Q: What does r²SCAN+rVV10 give for AgBiHgS3 (Cc)?
A: The enthalpy of formation is -0.3 eV/atom.

Q: What does r2SCAN give for CaRh6Si3B (P-6m2)?
A: The enthalpy of formation is -0.7 eV/atom.

Q: What does r²SCAN+rVV10 give for PbI2 (Pbcn)?
A: The enthalpy of formation is -0.7 eV/atom.
Experimentally, PbI2 (P-3m1) has a formation enthalpy of -175.48 kJ/mol (298 K).

Q: What does r2SCAN give for chalcopyrite CuAlTe2?
A: The enthalpy of formation is -0.4 eV/atom.